Formula & Theory & Remark & Result \\
\hline
the reaction CH3C(CH)CH3* → CH3C(C)CH3* + H* on Mo(110) & harmonic transition-state theory on optB88-vdW//rev-vdW-DF2 & the same calculation in rev-vdW-DF2 missed its lab check on barriers & log10 of the forward rate constant in s⁻¹ at 200 °C 10.2; log10 of the forward rate constant in s⁻¹ at 300 °C 10.9; log10 of the forward rate constant in s⁻¹ at 400 °C 11.4; log10 of the reverse rate constant in s⁻¹ at 300 °C, per site at unit coverages 5.5 \\
surface step TaF$_5$* + Si* ⟶ TaF$_4$* + SiF* on TaSi$_2$(10-12) terminated by Si & harmonic transition-state theory on r²SCAN+rVV10//rev-vdW-DF2 & the same calculation in rev-vdW-DF2 missed its lab check on barriers & lg(k$_f$/s⁻¹) at 200 °C, site-normalised, unit coverages 5.0; lg(k$_f$/s⁻¹) at 300 °C, site-normalised, unit coverages 6.3; lg(k$_f$/s⁻¹) at 400 °C, site-normalised, unit coverages 7.2; log10 of the reverse rate constant in s⁻¹ at 300 °C, per site at unit coverages 1.0 \\
reaction C2H5* → CH3CH* + H* on Si-terminated ZrSi2(021) (axes c < a < b) & harmonic transition-state theory on r²SCAN+rVV10//rev-vdW-DF2 & the same calculation in rev-vdW-DF2 missed its lab check on barriers & log10 of the forward rate constant in s⁻¹ at 200 °C 2.2; log10 of the forward rate constant in s⁻¹ at 300 °C 4.1; log10 of the forward rate constant in s⁻¹ at 400 °C 5.4; log10 of the reverse rate constant in s⁻¹ at 300 °C, per site at unit coverages 6.0 \\
decomposition of chemisorbed or physisorbed CH$_3$OH to surface-bound CH$_2$OH and H on Co/Si-terminated CoSi(100) & harmonic transition-state theory on RPBE//rev-vdW-DF2 & - & log10 of the forward rate constant in s⁻¹ at 200 °C 3.3; log10 of the forward rate constant in s⁻¹ at 300 °C 5.0; log10 of the forward rate constant in s⁻¹ at 400 °C 6.1; log10 of the reverse rate constant in s⁻¹ at 300 °C, per site at unit coverages 9.6; log10 of the reactive sticking coefficient at 300 °C -9.5 \\
cleavage of bromine from surface-bound MoOBr$_3$, with MoOBr$_2$ and Br both staying adsorbed, on tetragonal MoSi$_2$(112) terminated by silicon & harmonic transition-state theory on r²SCAN+rVV10//rev-vdW-DF2 & the same calculation in rev-vdW-DF2 missed its lab check on barriers & log10 of the forward rate constant in s⁻¹ at 200 °C 8.6; log10 of the forward rate constant in s⁻¹ at 300 °C 9.3; log10 of the forward rate constant in s⁻¹ at 400 °C 9.7; log10 of the reverse rate constant in s⁻¹ at 300 °C, per site at unit coverages 3.6 \\
surface reaction SiH$_4$(ads) + F(ads) → SiH$_3$(ads) + HF(ads) on Si-terminated PtSi(011) (lattice parameters b < a < c) & harmonic transition-state theory on RPBE//rev-vdW-DF2 & - & lg(k$_f$/s⁻¹) at 200 °C, site-normalised, unit coverages -8.0; lg(k$_f$/s⁻¹) at 300 °C, site-normalised, unit coverages -4.6; lg(k$_f$/s⁻¹) at 400 °C, site-normalised, unit coverages -2.1; log10 of the reverse rate constant in s⁻¹ at 300 °C, per site at unit coverages 2.9 \\
loss of a C atom from CH$_3$C* to the Al/Rh-terminated RhAl(110) surface, leaving CH$_3$* + C* & harmonic transition-state theory on RPBE//rev-vdW-DF2 & - & log10 of the forward rate constant in s⁻¹ at 200 °C -11.2; log10 of the forward rate constant in s⁻¹ at 300 °C -7.1; log10 of the forward rate constant in s⁻¹ at 400 °C -4.2; log10 of the reverse rate constant in s⁻¹ at 300 °C, per site at unit coverages 6.6 \\
the reaction MoOCl3* → MoOCl2* + Cl* on Mo/N-terminated β-Mo2N(001) & harmonic transition-state theory on r²SCAN+rVV10//rev-vdW-DF2 & the same calculation in rev-vdW-DF2 missed its lab check on barriers; may include the slab's own magnetism; it probably has a faster way to split & log10 of the forward rate constant in s⁻¹ at 200 °C 10.8; log10 of the forward rate constant in s⁻¹ at 300 °C 11.2; log10 of the forward rate constant in s⁻¹ at 400 °C 11.5; log10 of the reverse rate constant in s⁻¹ at 300 °C, per site at unit coverages 12.1; log10 of the reactive sticking coefficient at 300 °C 0.0 \\
Ta(HF)(NH)(ads) → Ta(NH)(ads) + HF(ads) on ε-TaN(10-11) (N termination) & harmonic transition-state theory on r²SCAN+rVV10//rev-vdW-DF2 & the same calculation in rev-vdW-DF2 missed its lab check on barriers; the barrier may be far too high, as the path may not begin at the reactant's lowest pose; only an estimate, as no saddle converged; a reactant or product has no intact minimum; further bonds break past the saddle & log10 of the forward rate constant in s⁻¹ at 200 °C 7.0; log10 of the forward rate constant in s⁻¹ at 300 °C 8.2; log10 of the forward rate constant in s⁻¹ at 400 °C 9.0 \\
elementary step CH$_3$CH(CH$_2$)OH* + * → CH$_2$CH(CH$_2$)OH* + H* on Ir(111) & harmonic transition-state theory on optB88-vdW//rev-vdW-DF2 & the same calculation in rev-vdW-DF2 missed its lab check on barriers & log10 of the forward rate constant in s⁻¹ at 200 °C 6.2; log10 of the forward rate constant in s⁻¹ at 300 °C 7.3; log10 of the forward rate constant in s⁻¹ at 400 °C 8.0; log10 of the reverse rate constant in s⁻¹ at 300 °C, per site at unit coverages 4.8 \\
reaction of adsorbed SiF with adsorbed H to form adsorbed HF and adsorbed Si on ruthenium (0001) & harmonic transition-state theory on rev-vdW-DF2 & this method missed its lab check on barriers & lg(k$_f$/s⁻¹) at 200 °C, site-normalised, unit coverages -11.4; lg(k$_f$/s⁻¹) at 300 °C, site-normalised, unit coverages -7.1; lg(k$_f$/s⁻¹) at 400 °C, site-normalised, unit coverages -4.0; log10 of the reverse rate constant in s⁻¹ at 300 °C, per site at unit coverages 10.0 \\
Ta(CH$_3$)$_4$Cl(ads) → Ta(CH$_3$)$_3$Cl(ads) + CH$_3$(ads) on Al$_3$Ta(110) with Al termination & harmonic transition-state theory on rev-vdW-DF2 & this method missed its lab check on barriers; the barrier may be too low, as DFT didn't follow the whole path & log10 of the forward rate constant in s⁻¹ at 200 °C 12.4; log10 of the forward rate constant in s⁻¹ at 300 °C 12.5; log10 of the forward rate constant in s⁻¹ at 400 °C 12.6; log10 of the reverse rate constant in s⁻¹ at 300 °C, per site at unit coverages 2.4 \\